{"compound": "tetragonal Sr₂Pd", "space_group": "I4/mmm", "method": "DFT (r2SCAN)", "volume [Å³/atom]": 34.7}
{"compound": "monoclinic Cu₂CdSnSeSTe₂", "space_group": "Cm", "method": "SCAN", "density of states within about 0.2 eV of the Fermi level [states/eV per atom]": 0.042}
{"compound": "cubic Ba₂AlNbO₆", "space_group": "Fm3̄m", "method": "Hartree-Fock", "remark": "without LO-TO splitting", "top optical phonon [cm-1]": 826}
{"compound": "tetragonal LiGaS₂", "space_group": "I4̄2d", "system": "fixed LiAlS₂ cell", "method": "DFT (PBEsol)", "remark": "without LO-TO splitting", "top optical phonon [cm-1]": 384}
{"compound": "tetragonal RbKSe", "space_group": "P4₂/mmc", "method": "DFT (PBEsol)", "hole mass (harmonic mean over directions) [m_e]": 2.263, "shear modulus (Hill average) [GPa]": 7.37, "Young's modulus (Hill average) [GPa]": 19.22, "elastic constant C11 [GPa]": 26.09, "elastic constant C12 [GPa]": 12.74}
{"compound": "cubic Ti₄C", "space_group": "Pm3̄m", "method": "PBEsol+DMFT", "largest lasting moment of a d shell in the paramagnet [μB]": 0.660, "largest instantaneous moment of a d shell [μB]": 1.770, "mass enhancement of the quasiparticles": 1.420}
{"compound": "trigonal Rb₃HCl₂", "space_group": "P3̄m1", "method": "DFT (PBEsol)", "lowest optical phonon at the zone centre (negative if imaginary) [cm⁻¹]": 46.34, "mean electronic relative permittivity": 2.535, "long-wavelength refractive index (mean over directions)": 1.592, "birefringence (extraordinary less ordinary index)": 0.000}
{"compound": "monoclinic Cs₃RbCu₂P₂", "space_group": "Pm", "method": "SevenNet-l3i5 (machine-learned potential)", "remark": "doubtful: it relaxed to a cell whose proportions differ from the given one's by over 8%", "energy of formation [eV/atom]": -0.29}
{"compound": "tetragonal Ti₂VB₂", "space_group": "P4/mbm", "method": "hybrid DFT (HSE06)", "remark": "without LO-TO splitting", "top optical phonon [cm-1]": 703}
{"compound": "monoclinic Ru₂RhPt", "space_group": "P2/m", "method": "DFT (LDA)", "volume [Å³/atom]": 13.6}
{"compound": "monoclinic CuGe₂Sb₂As", "space_group": "Cm", "method": "hybrid DFT (HSE06)", "energy of mixing from CuGe2As3 and CuGe2Sb3 in the Imm2 structure [meV/atom]": -9.756}
{"compound": "monoclinic HfZr₃O₈", "space_group": "P2/m", "method": "GAM", "computed band gap [eV]": 3.52}